Simulation summary

* [Fe(NO$_{3}$)$_{2}$(H$_{2}$O)$_{3}$] (solvent: water), pentagonal bipyramidal, quintet, ligand bound by 4 O; ligand, in any protonation state: nitrate: ωB97M-V/SMD//B3LYP-D4 with no outer waters intrinsic atomic orbital partial charge on iron 1.42 e, average NO$_{3}$ ligand charge (IAO) -0.85 e, average intrinsic atomic orbital (IAO) charge per coordinated water molecule 0.09 e, IAO partial charge of the most positively charged hydrogen atom 0.437 e, net spin population (α − β) on Fe 3.78